| compound | symmetry | functional | vibrational contribution to the free energy at 50 K [meV/atom] | vibrational contribution to the free energy at 100 K [meV/atom] | vibrational contribution to the free energy at 200 K [meV/atom] | vibrational contribution to the free energy at 298 K [meV/atom] | vibrational contribution to the free energy at 600 K [meV/atom] | vibrational contribution to the free energy at 1000 K [meV/atom] |
|---|---|---|---|---|---|---|---|---|
| VBaCsS₄ | Pnma | r2SCAN+rVV10 | 34 | 28 | 5 | -28 | -170 | -418 |
| potassium hexafluoropalladate(IV) | P3̄m1 | r2SCAN meta-GGA | 47 | 44 | 28 | 3 | -112 | -323 |
| niobium pentafluoride | Pmc2₁ | r2SCAN+rVV10 | 56 | 52 | 35 | 10 | -103 | -310 |
| GeSeS | Pmm2 | r2SCAN+rVV10 | 36 | 32 | 13 | -16 | -146 | -377 |
| CrInMnO₄ | Imma | r2SCAN+U | 66 | 64 | 56 | 41 | -41 | -207 |
| YLa₃Rb₄S₈ | R3̄m | r2SCAN+rVV10 | 27 | 23 | 1 | -32 | -176 | -427 |
| InYSe₂ | R3̄m | r2SCAN+rVV10 | 19 | 12 | -17 | -58 | -227 | -511 |
| WV₃Se₈ | Cm | r2SCAN+rVV10 | 35 | 32 | 16 | -11 | -136 | -360 |
| BeNa₆S₄ | P6₃mc | r2SCAN meta-GGA | 38 | 35 | 20 | -5 | -125 | -342 |
| TiBa₃S₅ | I4/mcm | r2SCAN+rVV10 | 31 | 26 | 4 | -29 | -171 | -419 |
| MnNi₃S₄ | P4̄3m | r2SCAN meta-GGA | 45 | 43 | 29 | 7 | -102 | -305 |
| MnCoMg₁₄O₁₆ | P4/mmm | r2SCAN+U | 71 | 71 | 66 | 55 | -16 | -165 |
| magnesium dititanate | C2/c | r2SCAN meta-GGA | 74 | 73 | 67 | 55 | -18 | -170 |
| MgIn2Te4 | R-3m | r2SCAN+rVV10 | 20 | 12 | -17 | -58 | -227 | -511 |
| farringtonite-type cobalt(II) phosphate | - | r2SCAN+U | 86 | 85 | 76 | 62 | -15 | -169 |
| PtNiLa₂O₆ | P2₁/c | r2SCAN+U | 57 | 55 | 44 | 25 | -71 | -256 |
| Ag7ZnF12 | R-3 | r2SCAN meta-GGA | 32 | 26 | 4 | -28 | -170 | -418 |
| YMnInSe3 | P21/m | r2SCAN+rVV10 | 22 | 15 | -12 | -51 | -213 | -488 |
| tetragonal perovskite SnTiO₃ | P4mm | r2SCAN meta-GGA | 58 | 56 | 44 | 23 | -77 | -267 |
| Sr3YIrO6 | R-3c | r2SCAN meta-GGA | 53 | 51 | 40 | 20 | -80 | -270 |
| NpPS4 | I41/acd | r2SCAN meta-GGA | 45 | 41 | 24 | -2 | -122 | -339 |
| BeCdO₂ | Pna2₁ | r2SCAN meta-GGA | 78 | 76 | 68 | 53 | -26 | -185 |
| CuTlAsO₄ | C2/c | r2SCAN meta-GGA | 62 | 58 | 43 | 19 | -89 | -287 |
| ZnAlF5·2H2O | Imma | r2SCAN meta-GGA | 139 | 138 | 130 | 116 | 41 | -106 |